mBEEF run on GaB2P2Sb (P3m1), neutral Sb-on-B antisite defect (next to 3 P and 1 Sb), 24-atom supercell finished: calculated E_gap (HOMO-LUMO) = 0.000 eV
DFT (PBEsol) run on Mn2Fe3Ni2 (C2/m), (100) surface, 9.9 Å film (remark: not the ground state; doubtful) finished: total magnetic moment per atom = 0.8 μB per atom
MACE-MPA-0 (machine-learned potential) run on CdPb4Te5 (C2/m) finished: elastic stiffness coefficient c44 = 19.43 GPa, Hill-averaged Poisson ratio = 0.331, isotropic aggregate VP = 2.781 km s⁻¹, transverse elastic wave velocity in the polycrystal = 1.397 km s⁻¹, Debye temperature from elastic constants = 144.0 K
BEEF-vdW run on NiHfGe (P63mc), (10-10) surface, 3.5 Å thick layer finished: near-Fermi-level density of states (DOS, window half-width ≈ 0.2 eV) = 1.441 states/eV per atom
hybrid DFT (HSE06) run on ZrS2, V substituting for Zr in a sheet, 25% V finished: conduction band minimum below the vacuum level = 6.6 eV
hybrid DFT (HSE06) run on Mn3B4 (Immm), (100) surface, 7.3 Å thick layer finished: near-Fermi-level density of states (DOS, window half-width ≈ 0.2 eV) = 0.216 states/eV per atom, spin polarization near the Fermi level = -23.22 %, maximum local spin moment = 3.690 μ_B
DFT (r2SCAN) run on Al5ZnSc6 (Cmmm) finished: calculated E_gap = 0.0 eV
DFT (PBEsol) run on antiperovskite tetracobalt nitride, Co-site Mg (12-fold site), x_Mg = 3.12% finished: near-Fermi-level density of states (DOS, window half-width ≈ 0.4 eV) = 1.144 states/eV per atom, spin polarization near the Fermi level = -65.07 %, cell spin magnetic moment = 46.01 μ_B, maximum local spin moment = 1.977 μ_B